Computed values

| compound | space group | theory | work function [eV] |
|---|---|---|---|
| Pt₃Ge(301) slab | I4/mcm, tetragonal | DFT-r2SCAN | 5.0 |